{"compound": "Ru(0001) with a quarter monolayer of atomic oxygen adsorbed at hcp hollows in a (2×2) arrangement", "system": "O atom (in C12H9Co2O6; bonded to C; O-C 1.18 Å) of reacted dicobalt hexacarbonyl tert-butylacetylene (split into C12H9Co2O6 (on O and Ru) and H (on Ru)), adsorption density 0.57 nm⁻²", "method": "r²SCAN+rVV10", "remark": "other products may be lower", "height above the adsorbate-free surface's top heavy atom [Å]": 1.4}